Simulation summary

DFT-PBEsol gives a nearest-neighbor H_i–N_B pair in h-boron nitride (space group P63/mmc) (at the experimental lattice constant, q = 0, point group Cs) a length of the defect's H-N bond of 1.017 Å, a H···A distance (A = nearest acceptor faced by the defect H, here N) of 2.007 Å and a ⟨d(N–N)⟩ over 2 N neighbors of the defect N of 1.405 Å.